Computed values

| Formula | Case | Method | Remark | ¹⁷O C_Q [MHz] |
|---|---|---|---|---|
| InGaZnO4 in a low-density amorphous state at 5.24 g/cm³ | O atom (bonded to 2 In, 1 Ga and 1 Zn; 2.41 Å from the defect) at an O vacancy (charge +2; the missing O was bonded to 2 In and 2 Zn; nearest metals In at 2.0 Å, Zn at 2.2 Å, Zn at 2.3 Å, Ga at 3.4 Å and Ga at 3.8 Å) | HSE06 on r2SCAN geometries | such values missed their lab check; a learned potential made the glass; includes a lasting rearrangement of the glass | 3.59 |